formula  space group  case  method  remark  net μ_spin per cell [Bohr magnetons]  maximum atom-resolved spin moment [Bohr magnetons]
rhombohedral VSc₃O₆  No. 148  Ti replacing vanadium (Ti_V) (site 2 of 2), sublattice concentration 1/4  r2SCAN+rVV10  -  7  2.151
Mg2Cd2S3Se  Cm  neutral Mg vacancy (next to 4 S), 32-atom cell  AM05  doubtful: the moment doesn't fit the electron count, so bands are partly filled on this k-mesh  1.674  0.293